DFT results

H transfer to the surface (AlH(CH₃)₂* → Al(CH₃)₂* + H*) on the Al-terminated Al₃Ti(110) slab with a preadsorbed Br layer of 8.6 atoms nm⁻² (lateral cell area: 1.4 nm²) was studied in harmonic transition-state theory on rev-vdW-DF2 (remark: this method missed its lab check on clean surfaces' barriers; the surface itself rearranges; the layer rearranges into a lower form than its reference; an adsorbed state may be short-lived; the layer has a lower arrangement that the search missed; counts from the reactant's rearranged layer; may include a further rebuilding of the surface; a lower path, on which other bonds change too, may exist), where its log10 of the forward rate constant in s⁻¹ at 200 °C equals 8.7, its log10 of the forward rate constant in s⁻¹ at 300 °C equals 9.4 and its log10 of the forward rate constant in s⁻¹ at 400 °C equals 9.9. Ru(C2H5)Cp(CO)2_ads → Ru(CH3CH)Cp(CO)2_ads + H_ads on Ru(0001) precovered with 7.5 nm⁻² CO (lateral cell area: 1.59 nm²) was studied in harmonic transition-state theory on rev-vdW-DF2 (remark: this method missed its lab check on clean surfaces' barriers; may be too fast, as any rise to the separated fragments isn't counted), where its log10 of the forward rate constant in s⁻¹ at 200 °C equals 10.7, its log10 of the forward rate constant in s⁻¹ at 300 °C equals 11.1, its log10 of the forward rate constant in s⁻¹ at 400 °C equals 11.4 and its common logarithm of the reaction probability per surface collision from the gas phase at 300 °C, layer blocking not included equals 0.0. the reaction Al(MeCp)I2* → Al(MeCp)I* + I* on Al-terminated D023-ZrAl3(110) was studied in harmonic transition-state theory on r2SCAN+rVV10//rev-vdW-DF2 (remark: the same calculation in rev-vdW-DF2 missed its lab check on barriers), where its log10 of the forward rate constant in s⁻¹ at 200 °C equals 11.2, its log10 of the forward rate constant in s⁻¹ at 300 °C equals 11.5, its log10 of the forward rate constant in s⁻¹ at 400 °C equals 11.7, its log10 of the reverse rate constant in s⁻¹ at 300 °C, per site at unit coverages equals 8.0 and its log10 of the reactive sticking coefficient at 300 °C equals 0.0. H₂* dissociation to 2 H* on PF₃/Mo(110) at a coverage of 3.6 PF₃/nm² (lateral cell area: 1.12 nm²) was studied in harmonic transition-state theory on optB88-vdW//rev-vdW-DF2 (remark: the same calculation in rev-vdW-DF2 missed its lab check on clean surfaces' barriers; it may split as it lands), where its log10 of the forward rate constant in s⁻¹ at 200 °C equals 11.8, its log10 of the forward rate constant in s⁻¹ at 300 °C equals 12.0 and its log10 of the forward rate constant in s⁻¹ at 400 °C equals 12.2. the reaction BH2* → BH* + H* on Rh(100) was studied in harmonic transition-state theory on RPBE//rev-vdW-DF2, where its log10 of the forward rate constant in s⁻¹ at 200 °C equals 12.1, its log10 of the forward rate constant in s⁻¹ at 300 °C equals 12.4, its log10 of the forward rate constant in s⁻¹ at 400 °C equals 12.5 and its log10 of the reverse rate constant in s⁻¹ at 300 °C, per site at unit coverages equals 10.4. the reaction CO* → C* + O* on Si-terminated NiSi2(111) precovered with 7.8 CO per nm² (lateral cell area: 1.15 nm²) was studied in harmonic transition-state theory on optB88-vdW//rev-vdW-DF2 (remark: the same calculation in rev-vdW-DF2 missed its lab check on clean surfaces' barriers; the surface itself rearranges; an adsorbed state may be short-lived; the layer has a lower arrangement that the search missed; the layer is metastable), where its log10 of the forward rate constant in s⁻¹ at 200 °C equals -1.7, its log10 of the forward rate constant in s⁻¹ at 300 °C equals 1.0 and its log10 of the forward rate constant in s⁻¹ at 400 °C equals 2.9. Within harmonic transition-state theory on optB88-vdW//rev-vdW-DF2, the reaction Ir(CH2CHCH2)(CO)3* → Ir(CO)3* + CH2CHCH2* on Ir(211) precovered with 5.5 H per nm² (1.82 nm² cell) (remark: the same calculation in rev-vdW-DF2 missed its lab check on clean surfaces' barriers; an adsorbed state may be short-lived; it may split as it lands; the barrier may be far too high, as the path may not begin at the reactant's lowest pose; may be too fast, as any rise to the separated fragments isn't counted) is found to have a log10 of the forward rate constant in s⁻¹ at 200 °C of 7.4, a log10 of the forward rate constant in s⁻¹ at 300 °C of 8.3 and a log10 of the forward rate constant in s⁻¹ at 400 °C of 8.9. the step COOH* → CO* + OH* on the θ phase of CuAl₂, (101) facet, Al/Cu-terminated was studied in harmonic transition-state theory on r2SCAN+rVV10//rev-vdW-DF2 (remark: the same calculation in rev-vdW-DF2 missed its lab check on barriers; the saddle is mainly another motion than the bond's breaking), where its log10 of the forward rate constant in s⁻¹ at 200 °C equals 4.7, its log10 of the forward rate constant in s⁻¹ at 300 °C equals 6.2, its log10 of the forward rate constant in s⁻¹ at 400 °C equals 7.3 and its log10 of the reverse rate constant in s⁻¹ at 300 °C, per site at unit coverages equals 1.5. Within harmonic transition-state theory on r2SCAN+rVV10//rev-vdW-DF2, the reaction SiCH3* → CH3* + Si* on Si-terminated TaSi2(10-12) precovered with 11.8 Si per nm² (lateral cell area: 1.53 nm²) (remark: the same calculation in rev-vdW-DF2 missed its lab check on clean surfaces' barriers; the surface itself rearranges; the barrier may be too high, as the path starts above the reactants' lowest state) is found to have a log10 of the forward rate constant in s⁻¹ at 200 °C of -7.6, a log10 of the forward rate constant in s⁻¹ at 300 °C of -4.0, a log10 of the forward rate constant in s⁻¹ at 400 °C of -1.5 and a log10 of the reverse rate constant in s⁻¹ at 300 °C, per site at unit coverages of -7.4. Within harmonic transition-state theory on r2SCAN+rVV10//rev-vdW-DF2, the reaction Ru(acac)3* → Ru(acac)2* + acac* on Al-terminated RuAl(100) precovered with 2.5 CH3 per nm² (1.61 nm² cell, acac: acetylacetonate) (remark: the same calculation in rev-vdW-DF2 missed its lab check on clean surfaces' barriers; DFT didn't follow the whole path; may be too fast, as any rise to the separated fragments isn't counted) is found to have a log10 of the forward rate constant in s⁻¹ at 200 °C of 10.8, a log10 of the forward rate constant in s⁻¹ at 300 °C of 11.1 and a log10 of the forward rate constant in s⁻¹ at 400 °C of 11.3. the reaction Ti(HN(CH3)2)(N(CH3)2)(NH2)(Cp)* → Ti(N(CH3)2)(NH2)(Cp)* + HN(CH3)2* on N/Ti-terminated TiN(100) was studied in harmonic transition-state theory on r2SCAN+rVV10//rev-vdW-DF2 (remark: the same calculation in rev-vdW-DF2 missed its lab check on barriers), where its log10 of the forward rate constant in s⁻¹ at 200 °C equals 9.8, its log10 of the forward rate constant in s⁻¹ at 300 °C equals 10.3, its log10 of the forward rate constant in s⁻¹ at 400 °C equals 10.7 and its log10 of the reverse rate constant in s⁻¹ at 300 °C, per site at unit coverages equals -2.8. the reaction Si2Cl6* → SiCl2SiCl3* + Cl* on Si-terminated CoSi2(111) precovered with 2.7 Me-amd per nm² (1.49 nm² cell, Me-amd: N,N'-dimethylacetamidinate) was studied in harmonic transition-state theory on r2SCAN+rVV10//rev-vdW-DF2 (remark: the same calculation in rev-vdW-DF2 missed its lab check on clean surfaces' barriers; the layer has a lower arrangement that the search missed; the barrier may be too low, as DFT didn't follow the whole path; may be too fast, as any rise to the separated fragments isn't counted), where its log10 of the forward rate constant in s⁻¹ at 200 °C equals 7.3, its log10 of the forward rate constant in s⁻¹ at 300 °C equals 8.3, its log10 of the forward rate constant in s⁻¹ at 400 °C equals 9.0 and its common logarithm of the reaction probability per surface collision from the gas phase at 300 °C, layer blocking not included equals -3.2. the cleavage of adsorbed SiN(CH₃)₂ into adsorbed N(CH₃)₂ and one Si adatom on the (Si,Ti)-terminated (0001) face of Ti₅Si₃ was studied in harmonic transition-state theory on rev-vdW-DF2 (remark: this method missed its lab check on barriers; the program warned about an electronic state), where its log10 of the forward rate constant in s⁻¹ at 200 °C equals 3.7, its log10 of the forward rate constant in s⁻¹ at 300 °C equals 5.4, its log10 of the forward rate constant in s⁻¹ at 400 °C equals 6.6 and its log10 of the reverse rate constant in s⁻¹ at 300 °C, per site at unit coverages equals 2.9. reaction of adsorbed Ni(tmeda)Cl₂ with adsorbed Zn to give adsorbed Ni(tmeda)Cl and adsorbed ZnCl on Ni(111) (tmeda: tetramethylethylenediamine) was studied in harmonic transition-state theory on optB88-vdW//rev-vdW-DF2 (remark: the same calculation in rev-vdW-DF2 missed its lab check on barriers; only an estimate, as no saddle converged), where its log10 of the forward rate coefficient in s⁻¹ per surface site at 200 °C, for unit coverages of the reactants equals 9.5, its log10 of the forward rate coefficient in s⁻¹ per surface site at 300 °C, for unit coverages of the reactants equals 9.9, its log10 of the forward rate coefficient in s⁻¹ per surface site at 400 °C, for unit coverages of the reactants equals 10.3 and its log10 of the reverse rate constant in s⁻¹ at 300 °C, per site at unit coverages equals 1.7. Within harmonic transition-state theory on optB88-vdW//rev-vdW-DF2, the reaction Ni(iPr-dad)2* → Ni(CH3CH(CH3)NCHCHNC(CH3)CH3)(iPr-dad)* + H* on Al/Ni-terminated NiAl(110) precovered with 4.9 C2H5 per nm² (1.64 nm² cell, iPr-dad: 1,4-diisopropyl-1,4-diazabutadiene) (remark: the same calculation in rev-vdW-DF2 missed its lab check on clean surfaces' barriers; the barrier may be too high, as the path starts above the reactants' lowest state; may be too fast, as any rise to the separated fragments isn't counted) is found to have a log10 of the forward rate constant in s⁻¹ at 200 °C of -2.2, a log10 of the forward rate constant in s⁻¹ at 300 °C of 0.4, a log10 of the forward rate constant in s⁻¹ at 400 °C of 2.3 and a common logarithm of the reaction probability per surface collision from the gas phase at 300 °C, layer blocking not included of -9.4. the reaction HfCp2(NH)Cl* + H* → HfCp2(NH)* + HCl* on Hf/N-terminated HfN(100) was studied in harmonic transition-state theory on r2SCAN+rVV10//rev-vdW-DF2 (remark: the same calculation in rev-vdW-DF2 missed its lab check on barriers; the barrier may be far too high, as the path may not begin at the reactant's lowest pose; the path's real top is probably higher; probably too high; only an estimate, as no saddle converged; a reactant or product has no intact minimum), where its log10 of the forward rate coefficient in s⁻¹ per surface site at 200 °C, for unit coverages of the reactants equals -26.8, its log10 of the forward rate coefficient in s⁻¹ per surface site at 300 °C, for unit coverages of the reactants equals -19.3 and its log10 of the forward rate coefficient in s⁻¹ per surface site at 400 °C, for unit coverages of the reactants equals -14.1. Within harmonic transition-state theory on RPBE//rev-vdW-DF2, the reaction NH2* → NH* + H* on Ru/Si-terminated CsCl-type RuSi(110) precovered with 14.4 Si per nm² (0.97 nm² cell) (remark: the surface itself rearranges) is found to have a log10 of the forward rate constant in s⁻¹ at 200 °C of 3.1, a log10 of the forward rate constant in s⁻¹ at 300 °C of 4.5, a log10 of the forward rate constant in s⁻¹ at 400 °C of 5.6 and a log10 of the reverse rate constant in s⁻¹ at 300 °C, per site at unit coverages of 4.2. the reaction Ni(iPr-amd)2* → Ni(CH3CH(CH3)NC(CH2)NCH(CH3)CH3)(iPr-amd)* + H* on Ni/Si-terminated NiSi(111) precovered with 1.3 N(CH3)2 per nm² (1.54 nm² cell, iPr-amd: N,N'-diisopropylacetamidinate) was studied in harmonic transition-state theory on optB88-vdW//rev-vdW-DF2 (remark: the same calculation in rev-vdW-DF2 missed its lab check on clean surfaces' barriers; the layer rearranges into a higher form than its reference, and a lower one may exist; may be too fast, as any rise to the separated fragments isn't counted), where its log10 of the forward rate constant in s⁻¹ at 200 °C equals 1.6, its log10 of the forward rate constant in s⁻¹ at 300 °C equals 3.5 and its log10 of the forward rate constant in s⁻¹ at 400 °C equals 4.8. SiH₂I₂* → SiHI₂* + H* on the Mo/Si-terminated (110) surface of tetragonal MoSi₂ was studied in harmonic transition-state theory on r2SCAN+rVV10//rev-vdW-DF2 (remark: the same calculation in rev-vdW-DF2 missed its lab check on barriers; it probably has a faster way to split), where its log10 of the forward rate constant in s⁻¹ at 200 °C equals 6.6, its log10 of the forward rate constant in s⁻¹ at 300 °C equals 7.7, its log10 of the forward rate constant in s⁻¹ at 400 °C equals 8.4, its log10 of the reverse rate constant in s⁻¹ at 300 °C, per site at unit coverages equals 7.3 and its log10 of the reactive sticking coefficient at 300 °C equals 0.0. Within harmonic transition-state theory on rev-vdW-DF2, CH₃NCCH₂* → CH₃N* + CH₂C* on Al-terminated Ni₂Al₃(101̄1) (remark: this method missed its lab check on barriers; the barrier may be far too high, as the path may not begin at the reactant's lowest pose) is found to have a log10 of the forward rate constant in s⁻¹ at 200 °C of -3.1, a log10 of the forward rate constant in s⁻¹ at 300 °C of -0.3, a log10 of the forward rate constant in s⁻¹ at 400 °C of 1.8, a log10 of the reverse rate constant in s⁻¹ at 300 °C, per site at unit coverages of -5.8 and a log10 of the reactive sticking coefficient at 300 °C of 0.0. the reaction Al(CH₃)₂Cl₂* + Cu* → Al(CH₃)Cl₂* + Cu(CH₃)* on Al/Cu-terminated η2-CuAl(001) (axes b < c < a) was studied in harmonic transition-state theory on RPBE//rev-vdW-DF2 (remark: the saddle is only one stage's, and another may be higher; DFT didn't follow the whole path), where its log10 of the forward rate coefficient in s⁻¹ per surface site at 200 °C, for unit coverages of the reactants equals 4.3, its log10 of the forward rate coefficient in s⁻¹ per surface site at 300 °C, for unit coverages of the reactants equals 5.6, its log10 of the forward rate coefficient in s⁻¹ per surface site at 400 °C, for unit coverages of the reactants equals 6.6 and its log10 of the reverse rate constant in s⁻¹ at 300 °C, per site at unit coverages equals 1.6. Within harmonic transition-state theory on RPBE//rev-vdW-DF2, bond scission in Mo(NH₂)(PF₃)₃* to give Mo(PF₃)₃* and NH₂* on a β-Mo₂N(001) slab terminated by Mo and N atoms is found to have a log10 of the forward rate constant in s⁻¹ at 200 °C of 4.6, a log10 of the forward rate constant in s⁻¹ at 300 °C of 6.1, a log10 of the forward rate constant in s⁻¹ at 400 °C of 7.2 and a log10 of the reverse rate constant in s⁻¹ at 300 °C, per site at unit coverages of 8.7. Within harmonic transition-state theory on RPBE//rev-vdW-DF2, W(C₆H₆)₂* → W(C₆H₆)* + C₆H₆* on W(110) (remark: the path may rise further; only an estimate, as no saddle converged) is found to have a log10 of the forward rate constant in s⁻¹ at 200 °C of 3.9, a log10 of the forward rate constant in s⁻¹ at 300 °C of 5.2, a log10 of the forward rate constant in s⁻¹ at 400 °C of 6.2 and a log10 of the reactive sticking coefficient at 300 °C of -10.3. Within harmonic transition-state theory on r2SCAN+rVV10//rev-vdW-DF2, the reaction CoCl2* → CoCl* + Cl* on Al/Co-terminated CoAl(110) precovered with 6.6 Cl per nm² (0.91 nm² cell) (remark: the same calculation in rev-vdW-DF2 missed its lab check on clean surfaces' barriers; the energy of spin polarization is rev-vdW-DF2's; the saddle has no imaginary mode on a rigid slab; the slab's lower magnetic state isn't used; may be off by tenths of an eV, from the treatment of spin) is found to have a log10 of the forward rate constant in s⁻¹ at 200 °C of 5.4, a log10 of the forward rate constant in s⁻¹ at 300 °C of 6.7, a log10 of the forward rate constant in s⁻¹ at 400 °C of 7.5 and a log10 of the reverse rate constant in s⁻¹ at 300 °C, per site at unit coverages of 10.1.